Si(100)-(2×1) surface with all dimers doubly occupied by Br (one per dimer atom), one impact of a neutral 50 eV Ar atom, incident at 55° from the normal, on a line that passes 1.80 Å from Br 2.1 Å above the top and 1.84 Å from Br 2.1 Å above the top, slab at 0 K, at the moment of the greatest force on the projectile
functional: RPBE on r²SCAN geometries
remark: not checked against measurements; one trajectory, not a mean
potential energy relative to the slab at rest and the projectile at infinity: 23.03 eV

clean W(110) surface, one impact of a neutral 50 eV Ar atom, incident at 30° from the normal, on a line that passes 0.55 Å from W at the top and 0.63 Å from W 2.1 Å below the top, slab at 0 K, at the moment of the greatest force on the projectile
functional: r²SCAN+rVV10 on r²SCAN geometries
remark: not checked against measurements; one trajectory, not a mean
potential energy relative to the slab at rest and the projectile at infinity: 34.54 eV

m-HfO₂(1̄11) fluorinated to 18.3 F atoms/nm², one impact of a neutral 25 eV Kr atom, normal incidence at 0 K, aimed 0.1 Å off the highest Hf, the path missing an F 1.8 Å above the top by 0.54 Å and a top-level Hf by 0.10 Å, when the force on the projectile is largest
functional: DFT-r2SCAN
remark: not checked against measurements; one trajectory, not a mean
potential energy relative to the slab at rest and the projectile at infinity: 6.60 eV

unsupported monolayer h-BN, one impact of a neutral 50 eV Ar atom, incident along the normal, aimed at a point 0.1 Å from the highest B atom, on a line that passes 0.10 Å from B at the top and 1.38 Å from N at the top, slab at 0 K, at the moment of the greatest force on the projectile
functional: RPBE on r²SCAN geometries
remark: not checked against measurements; one trajectory, not a mean
potential energy relative to the slab at rest and the projectile at infinity: 22.21 eV

β-Si₃N₄(0001), bare and reconstructed, one impact of a neutral 50 eV Ar atom, 75° off-normal incidence, trajectory 1.55 Å from N 0.5 Å beneath the top and 1.64 Å from Si 0.9 Å beneath the top, 0 K substrate, at the instant the projectile feels the largest force
functional: PBEsol on r²SCAN geometries
remark: not checked against measurements; one trajectory, not a mean
potential energy relative to the slab at rest and the projectile at infinity: 4.68 eV

amorphous SiO2 with 2.1 OSiMe3 and 2.1 OH per nm², one impact of a neutral 50 eV Ar atom, incident along the normal, on a line that passes 1.65 Å from H 1.5 Å above the top and 0.92 Å from O 1.2 Å below the top, slab at 0 K, at the moment of the greatest force on the projectile
functional: PBEsol on r²SCAN geometries
remark: not checked against measurements; one trajectory, not a mean; a learned potential made the glass
potential energy relative to the slab at rest and the projectile at infinity: 11.07 eV

pristine (100) facet of MgO, one impact of a neutral 25 eV Ar atom, incident along the normal, aimed at a point 0.1 Å from the middle of the widest gap between the top atoms, on a line that passes 1.40 Å from O at the top and 1.45 Å from Mg at the top, slab at 0 K, at the moment of the greatest force on the projectile
functional: RPBE on r²SCAN geometries
remark: not checked against measurements; one trajectory, not a mean
potential energy relative to the slab at rest and the projectile at infinity: 12.37 eV

bare Ge(100), with buckled dimers (p(2×2)), one impact of a neutral 15 eV Ar atom, incident along the normal, aimed at a point 0.1 Å from the highest Ge atom, on a line that passes 0.10 Å from Ge at the top and 1.87 Å from Ge 1.6 Å below the top, slab at 0 K, at the moment of the greatest force on the projectile
functional: RPBE on r²SCAN geometries
remark: not checked against measurements; one trajectory, not a mean
potential energy relative to the slab at rest and the projectile at infinity: 9.88 eV